First-principles data

Crystal & Symmetry & Theory & Conduction-band deformation potential [eV] \\
\hline
KPt$_2$Se$_3$ & R-3m, rhombohedral & strained cells' levels (r2SCAN, without spin-orbit coupling) & 1.1 \\